DFT results

| Compound | Space group | System | Method | Remark | Result | measured |
|---|---|---|---|---|---|---|
| Mg1 O3 Si1 | - | (100)-oriented film, with a thickness of about 10 Å, orientation given in the ordered crystal's own axes | HSE06@PBE | - | theoretical band gap 5.0 eV | - |
| Ag2 C1 S3 | #36 | - | PBE | doubtful: the gap is so narrow that the bands may be inverted | hole mass (harmonic mean over directions) 0.701 m_e | - |
| Mo6IrPt | Pm-3 | Ag substituting for Pt, 1 in 4 | PBEsol | - | density of states within about 0.4 eV of the Fermi level 1.034 states/eV per atom | - |
| ordered Hf0.4Zr0.6S2 | - | Se at the S position (site 2 of 5) in a sheet, 1 out of 20 | r2SCAN+D3(BJ)-ATM | doubtful: it includes the strain energy of another functional's geometry | substitution energy 0.5 eV | - |
| Ir3Pt | Cmmm | Ag substituting for Pt, 1 in 8 | PBE | - | lattice constant a 5.504 Å; lattice constant b 7.790 Å; lattice constant c 2.764 Å; mean distance from the doped site to its 12 nearest neighbours 2.777 Å; change in volume per atom 0.261 % | - |
| (1 1 0)-oriented Co1 Fe1 Ni1 Pt1 surface | #99 | film thickness 7.3 Å | PBE | - | work function 4.6 eV | - |
| Mn2NiAg | P4/mmm | - | PBE | - | net moment 2.1 μB/atom | - |
| PtPd2 | P-3m1 | neutral Pt vacancy, 24-atom cell | r2SCAN+SOC | doubtful | density of states within about 0.4 eV of the Fermi level 1.394 states/eV per atom | - |
| (11-20)-oriented Be3 S2 Se2 Zn1 surface | #160 | film thickness 7.2 Å | PBEsol | - | mean distance to the nearest neighbour 2.123 Å; distance between the film's outermost nuclei 6.493 Å; shortest distance between two atoms 2.014 Å | - |
| LaSbTe | P4/nmm | (100) surface, 6.5 Å film | PET-OMat-S (machine-learned potential) | - | surface energy 0.8 J/m2 | - |
| Pt2 S2 Se1 Te1 | #6 | neutral Te interstitial, 24-atom host supercell | r²SCAN | doubtful: the k-mesh, or the interpolation on it, may be too coarse | density of states within about 0.4 eV of the Fermi level 0.285 states/eV per atom | - |
| wurtzite AlAs | P63mc | - | PBE | - | energy of formation -0.5 eV/atom | AlAs (F-43m): formation enthalpy = -120 kJ/mol |
| (0001)-oriented beta-Sn3N4 surface | #176 | film thickness 6.9 Å | SevenNet-0 (machine-learned potential) | - | surface energy 1.4 J/m2 | - |
| (11-20)-oriented Mo1 P1 surface | #194 | film thickness 4.8 Å | r²SCAN | - | density of states within about 0.2 eV of the Fermi level 0.562 states/eV per atom | - |
| ZrOS | P213 | - | r²SCAN | - | theoretical band gap 2.8 eV | - |
| Hf1 O8 Sn2 Zr1 | #2 | - | rSCAN | - | theoretical band gap 3.3 eV | - |